Calculated properties

polar orthorhombic (Pca21) ZrO2 with Lu on 6.25% of the cation sites and compensating vacancies on 1.56% of the O sites, stress-free, one quasi-random Zr30Lu2O63 cell, uniform polarization reversal through the tetragonal structure | GGA-PBEsol (remark: not checked against measurements) | barrier height for polarization switching: 29.9 meV per formula unit | energy difference between the reversed and initial states at fixed dopant positions: 8.2 meV per formula unit | spontaneous polarization Ps (half the switched charge along c): 49.6 μC/cm²
polar Pca2₁ Hf0.5Zr0.5O2 containing La on 6.25% of cation sites together with compensating O-site vacancies on 1.56% of O sites, cell relaxed to zero stress, single Hf15Zr15La2O63 SQS, lowest-energy polarization inversion path found with no imposed uniformity, 32 f.u. | r2SCAN+rVV10 (remark: not checked against measurements) | barrier height for polarization switching: 39.6 meV per formula unit